Computed values

1. amorphous InGaZnO4 (cooled at 3 K/ps), O atom (bonded to 2 In and 2 Ga; to 1 In, 2 Ga and 1 Zn without the defect; 2.03 Å from the defect) at an O vacancy (charge +2; the missing O was bonded to 3 In; nearest metals In at 2.2 Å, In at 2.3 Å, In at 2.4 Å, Zn at 2.8 Å and Ga at 3.4 Å): LAK on r²SCAN geometries (remark: such values missed their lab check; a learned potential made the glass; includes a lasting rearrangement of the glass) quadrupole coupling C_Q of ¹⁷O 2.91 MHz